Simulation summary

Ni3Ag (I4/mmm)
functional: HSE12s
remark: doubtful: the run may have ended in a false, metastable or unconverged electronic or spin state
net magnetic moment: 0.62 μB per atom

Ba2ULi2S5 (C2/m)
functional: DFT (PBEsol)
net magnetic moment: 0.20 μB per atom

InSnCrCl6 (P3), +3% shear strain between [1-100] and [11-20]
functional: HSE06 hybrid DFT
net magnetic moment: 0.33 μB per atom

Y2Co5P2 (P4/mmm)
functional: PBEsol+SOC
net magnetic moment: 0.06 μB per atom

Heusler Co2MnGa (Fm-3m), (001)-plane biaxial strain: +3.6%
functional: WC
net magnetic moment: 1.03 μB per atom
experiment: unstrained Co2MnGa (L21, Fm-3m): saturation moment per atom 1.01 μB (spontaneous magnetisation at 4.2 or 5 K)

Mn5Ga2Ge (I-4m2), +1% biaxial strain in the (001) plane
functional: HSE06 hybrid DFT
remark: not the ground state
net magnetic moment: 0.00 μB per atom

HgIrF6 (R-3)
functional: TM
net magnetic moment: 0.12 μB per atom

SrFe2Se6 (P-31m), at p = 1.5 GPa
functional: vdW-DF2
remark: doubtful: the cells may differ in a second way, such as a distortion that only some of them made, so their differences needn't come from the stated change
net magnetic moment: 0.22 μB per atom

Mn2Zr2CGe2 (I4/mmm)
functional: DFT-LDA
net magnetic moment: 0.25 μB per atom

Ba2RhZnSe6 (Fm-3m)
functional: r2SCAN meta-GGA
net magnetic moment: 0.28 μB per atom

Rb2MoF6 (P-3m1), constrained to the Cs2MoF6 lattice
functional: DFT-LDA
net magnetic moment: 0.22 μB per atom

CoCu2 (P21/m)
functional: r2SCAN meta-GGA
remark: not the ground state
net magnetic moment: 0.01 μB per atom

HfPd2Co (P4/mmm)
functional: MS2
net magnetic moment: 0.21 μB per atom

MnRh2In (P4/mmm), (001)-plane biaxial strain: +2%
functional: AM05
net magnetic moment: 1.10 μB per atom

Ni4Au3 (I4/mmm), ferromagnetically ordered
functional: r2SCAN meta-GGA
net magnetic moment: 0.39 μB per atom

Mn3Fe2Ni (P3m1)
functional: WC
net magnetic moment: 2.47 μB per atom

RhCo7 (P-6m2), (11-20)-plane biaxial strain: +1.2%
functional: DFT (PBEsol)
net magnetic moment: 1.52 μB per atom

Ba2IrNiO6 (Fm-3m)
functional: PBEsol+SOC
net magnetic moment: 0.44 μB per atom

Ti2Co6B (Fm-3m)
functional: WC
net magnetic moment: 0.10 μB per atom

Pb4TiRuO8 (Cmmm)
functional: r2SCAN-L
net magnetic moment: 0.14 μB per atom

AgFeClBr3 (P1)
functional: r2SCAN meta-GGA
net magnetic moment: 0.00 μB per atom

ScCu2Co (P4/mmm), on the lattice of ScIr2Co
functional: r2SCAN meta-GGA
net magnetic moment: 0.09 μB per atom

BaFeO2H (P4/mmm), moments aligned in the same direction
functional: MS-B86bl
net magnetic moment: 0.67 μB per atom

CrPt6As (P4/mmm)
functional: HLE17
net magnetic moment: 0.56 μB per atom